At the GGA-PBEsol level, Al3V (space group I4/mmm, No. 139) (D022 structure, in shear on (010) along [100], other stresses relaxed) (remark: not checked against measurements) shows an engineering shear strain γ at the ideal shear strength of 24.5 %.
According to RPBE, Si2V (space group P6222, No. 180) (C40 structure, in shear on (11-21) along [-12-1-3], other stresses relaxed) (remark: not checked against measurements) has an engineering shear strain γ at the ideal shear strength of 21 %.